First-principles data

GeSi5N8 (I-4), neutral Si vacancy (site 1 of 2), 28-atom cell, from the pure elements by SevenNet-0 (machine-learned potential) => formation enthalpy 10.30 eV
ordered Ga0.5Al0.5As (No. 156), neutral V_Al defect (site 2 of 3), 48-site supercell, all Δμ = 0 relative to the elemental phases by DFT-PBE (remark: doubtful: it includes the strain energy of another functional's geometry) => formation enthalpy 3.43 eV
Ga2AlAsSb2 (Imm2), neutral As-on-Ga antisite (next to 4 Sb), 30-atom cell, from the pure elements by PET-OMAD-S (machine-learned potential) => formation enthalpy 1.24 eV
NbTi3Si4 (No. 47), neutral V_Si defect (site 2 of 2), 32-site supercell, all Δμ = 0 relative to the elemental phases by DFT-PBEsol => formation enthalpy 2.25 eV
ordered In0.25Ga0.75N (No. 156), neutral V_N defect (site 1 of 4), 32-site supercell, all Δμ = 0 relative to the elemental phases by SevenNet-0 (machine-learned potential) => formation enthalpy 3.63 eV
NbTaTi2Si4 (Pmmm), neutral Nb-on-Si antisite (site 2 of 2), 32-atom cell, from the pure elements by PET-OMAD-S (machine-learned potential) => formation enthalpy 0.48 eV
2H-GaP, neutral V_P defect, gallium-rich, 36 atoms/cell by PET-OMat-S (machine-learned potential) => formation enthalpy 2.31 eV
ordered Sn0.5Si0.5S2 (No. 115), neutral V_Si defect, 24-site supercell, all Δμ = 0 relative to the elemental phases by PBE+D3(BJ) => formation enthalpy 5.20 eV
GeSb2Te4 (No. 160), neutral Sb_Ge defect, 28-site supercell, all Δμ = 0 relative to the elemental phases by DFT (LDA) => formation enthalpy 0.31 eV
In2Ga2PAs3 (No. 160), neutral As_In defect (next to 4 As), 32-site supercell, all Δμ = 0 relative to the elemental phases by DFT-PBEsol => formation enthalpy 1.45 eV
Rb2Mg2SbBi (No. 99), neutral V_Bi defect, 24-site supercell, all Δμ = 0 relative to the elemental phases by DFT (LDA) (remark: doubtful) => formation enthalpy 2.98 eV
Co2NiSi6 (No. 164), neutral H_i defect, 36-site supercell, all Δμ = 0 relative to the elemental phases by PET-OMat-S (machine-learned potential) => formation enthalpy 0.97 eV